Computed values

Q: What does r²SCAN+rVV10 give for the (100) surface of Fr2SnI4 in I4/mmm (9.2 Å film)?
A: The E_vac − E_CBM is 3.4 eV.

Task: estimate the LDA result for the (11-20) face of trigonal Ga2Al2P3As in P3m1, #156 (7.8 Å film).
Answer: E_vac − E_CBM 4.1 eV

Q: What does GGA-PBEsol give for the (0 1 0) face of orthorhombic disodium peroxide in Immm, #71 (4.8 Å film)?
A: The E_vac − E_CBM is 1.9 eV.

Q: What does GGA-PBEsol give for a (11-20) film of KScSe2 (about 14 Å thick (on the ordered crystal's own axes))?
A: The E_vac − E_CBM is 3.0 eV.

Q: What does r²SCAN give for the (100) surface of InAlS2 in C2 (5.0 Å film)?
A: The E_vac − E_CBM is 2.7 eV.

Task: estimate the AM05 result for the (11-20) face of trigonal ScIn2N3 in P3m1, #156 (3.5 Å film).
Answer: E_vac − E_CBM 2.7 eV

Task: estimate the TASK result for the (11-20) face of hexagonal dilithium peroxide in P-6m2, #187 (9.3 Å film).
Answer: E_vac − E_CBM 0.8 eV

Q: What does r²SCAN give for the (0 1 0) face of monoclinic ordered GaP0.5Sb0.5 in Cm, #8 (8.2 Å film)?
A: The E_vac − E_CBM is 4.0 eV.